## BaAu10Pb (I41/amd)
r2SCAN meta-GGA results
formation energy: -0.2 eV per atom